With r2SCAN meta-GGA, we obtain for TeZn (P6₄22) (uniaxial strain ∥ [1-100]: -2.4%, transverse dimensions constant) an energy relative to the unstrained cell of 4.807 meV/atom and a uniaxial stress, positive in tension of -2.405 GPa.
Calculations on Pd3Cu2Ge (Cmmm) (-3% uniaxial strain along [010], other dimensions held) with SOGGA yield a density of states within about 0.2 eV of the Fermi level of 0.247 states/eV per atom, an energy relative to the unstrained cell of 10.71 meV/atom and a uniaxial stress, positive in tension of -8.691 GPa.
With BEEF-vdW, we obtain for N₃NbTa₂ (Cm) a formation energy of -1.08 eV per atom.
Calculations on Br₃Cl₂H₃ILi₃ (Cm) with DFT (PBEsol) yield a computed band gap of 4.16 eV.
With DFT (PBEsol), we obtain for ordered Cd₀.₈Hg₀.₂Se₀.₂Te₀.₈ (I-4m2) a shear modulus (Hill average) of 14.26 GPa, a Young's modulus (Hill average) of 38.56 GPa, an elastic constant C11 of 67.20 GPa, an elastic constant C12 of 26.06 GPa and an elastic constant C13 of 37.51 GPa.
Calculations on ordered Mg₀.₂Zn₀.₈Se₀.₂Te₀.₈ (R3m) with DFT-LDA yield a hole mass (harmonic mean over directions) of 0.254 m_e.
With r²SCAN+rVV10, we obtain for AlC₂MoTi₂ (P3m1) (remark: doubtful: it includes the strain energy of another functional's geometry) a formation energy of -0.70 eV per atom.
With DFT (PBEsol), we obtain for BCTaV (P-6m2) a bulk modulus of 218 GPa.
With DFT (PBEsol), we obtain for Pd5InSb (P4/mmm) a resistivity at 300 K of 13.2 μΩ cm.
With r2SCAN meta-GGA, we obtain for NiTi₂V (P4/mmm) a volume of 14.1 Å³ per atom.
Calculations on TaZnAl2 (I-4m2) (on the lattice of WZnAl2) with r2SCAN meta-GGA yield a resistivity at 300 K of 11.7 μΩ cm.
With PET-OMat-S+D3(BJ) (machine-learned potential), we obtain for Bi₂S₂Se (R-3m) (ε_[1-100] = +0.8%, uniaxial) a lowest optical phonon at the zone centre (negative if imaginary) of 41.39 cm⁻¹.